Crystal, Case, Functional, Remark, Smallest bonded C–H distance [angstrom], Largest bonded C–H distance [angstrom], d_min(C–C) [angstrom], Longest C–C bond length [angstrom], Height h above the top non-H atom of the adsorbate-free slab [angstrom]
amorphous SiO2 with 4.1 Si-CH3 per nm², "C atom (in C6H10; bonded to 2 H and 2 C; one of 2 alike) of reacted 3-hexyne (turned into C7H13 (with CH3 from the slab, on Si)), coverage 0.69 per nm²", r2SCAN+rVV10, "one small patch, and a learned potential made the glass; other products may be lower", 1.09, 1.10, 1.51, 1.53, -1.0